DFT results

[r2SCAN] Au8 Cu2 In1 [C2/m, no. 12]: ωp = 7.35 eV, r.m.s. Fermi speed = 11.3 ×10⁵ m/s, product of resistivity and mean free path = 10.7 ×10⁻¹⁶ Ω m², minimum plasma frequency = 7.18 eV, maximum plasma frequency = 7.49 eV, ρ × λ (best axis) = 10.2 ×10⁻¹⁶ Ω m²
[r2SCAN] Ni4GaAl [C2/m]: ωp = 5.34 eV, r.m.s. Fermi speed = 4.77 ×10⁵ m/s, product of resistivity and mean free path = 8.68 ×10⁻¹⁶ Ω m², minimum plasma frequency = 5.02 eV, maximum plasma frequency = 5.67 eV, ρ × λ (best axis) = 7.72 ×10⁻¹⁶ Ω m²
[r2SCAN] Co2NbIn [P4/mmm]: ωp = 2.51 eV, r.m.s. Fermi speed = 2.77 ×10⁵ m/s, product of resistivity and mean free path = 26.2 ×10⁻¹⁶ Ω m², minimum plasma frequency = 1.55 eV, maximum plasma frequency = 2.88 eV, ρ × λ (best axis) = 18.7 ×10⁻¹⁶ Ω m²
[r2SCAN] La5RuGa2 [Pbam]: ωp = 2.11 eV, r.m.s. Fermi speed = 2.45 ×10⁵ m/s, product of resistivity and mean free path = 28.9 ×10⁻¹⁶ Ω m², minimum plasma frequency = 2.03 eV, maximum plasma frequency = 2.25 eV, ρ × λ (best axis) = 27.6 ×10⁻¹⁶ Ω m²
[r2SCAN] ScNi2Al3 [P6/mmm]: ωp = 3.83 eV, r.m.s. Fermi speed = 4.57 ×10⁵ m/s, product of resistivity and mean free path = 16.9 ×10⁻¹⁶ Ω m², minimum plasma frequency = 3.42 eV, maximum plasma frequency = 4.54 eV, ρ × λ (best axis) = 13.3 ×10⁻¹⁶ Ω m²
[r2SCAN] Ca2 Rh2 Sr3 [C2/m, no. 12]: ωp = 2.88 eV, r.m.s. Fermi speed = 4.52 ×10⁵ m/s, product of resistivity and mean free path = 27.8 ×10⁻¹⁶ Ω m², minimum plasma frequency = 2.32 eV, maximum plasma frequency = 3.34 eV, ρ × λ (best axis) = 21.2 ×10⁻¹⁶ Ω m²
[r²SCAN+rVV10] La3 P1 Se2 [Immm, no. 71]: ωp = 4.41 eV, r.m.s. Fermi speed = 6.90 ×10⁵ m/s, product of resistivity and mean free path = 17.9 ×10⁻¹⁶ Ω m², minimum plasma frequency = 3.96 eV, maximum plasma frequency = 4.83 eV, ρ × λ (best axis) = 15.3 ×10⁻¹⁶ Ω m²
[r2SCAN] Cu4Au4In [I4/m]: ωp = 6.69 eV, r.m.s. Fermi speed = 10.8 ×10⁵ m/s, product of resistivity and mean free path = 12.5 ×10⁻¹⁶ Ω m², minimum plasma frequency = 5.84 eV, maximum plasma frequency = 8.13 eV, ρ × λ (best axis) = 8.63 ×10⁻¹⁶ Ω m²